Co<sub>7</sub>Ti<sub>2</sub>, (001) slab, about 12 Å thick, with Ni for the outermost Co; r²SCAN (remark: doubtful); electron work function: 4.65 eV
AsAuTe(100) slab in C2/m, No. 12, 22.9 Å film; GGA-PBEsol; electron work function: 4.51 eV
Mo<sub>2</sub>P<sub>4</sub>TaW(11-20) slab in P3m1, No. 156, 4.8 Å film; r2SCAN+SOC; electron work function: 4.64 eV
Ga<sub>2</sub>YZn<sub>2</sub>(100) slab in P4/nmm, No. 129, 8.1 Å film; r2SCAN+SOC; electron work function: 4.20 eV
N<sub>2</sub>Zr<sub>3</sub>(100) slab in Immm, No. 71, 9.8 Å film; HISS; electron work function: 3.00 eV
AlLa<sub>2</sub>Ru<sub>2</sub>(100) slab in Immm, No. 71, 6.0 Å film; r2SCAN+SOC; electron work function: 2.99 eV
Cl<sub>6</sub>Fr<sub>2</sub>Ta(111) slab in Fm-3m, No. 225, 6.0 Å film; GGA-PBEsol; electron work function: 3.18 eV
CoCu<sub>2</sub>Pt(110) slab in P4mm, No. 99, 5.6 Å film; HISS; electron work function: 4.84 eV
Si<sub>3</sub>U(311) slab in Pm-3m, No. 221, 12.0 Å film; r2SCAN+rVV10; electron work function: 4.06 eV
AlCrMnTi(110) slab in F-43m, No. 216, 6.3 Å film; GGA-PBEsol (remark: doubtful); electron work function: 4.40 eV
InY<sub>2</sub>Zn(110) slab in Fm-3m, No. 225, 12.8 Å film; GGA-PBEsol; electron work function: 3.73 eV
C<sub>4</sub>Ta<sub>2</sub>Ti<sub>3</sub>(001) slab in C2/m, No. 12, 19.6 Å film; GGA-PBEsol; electron work function: 3.81 eV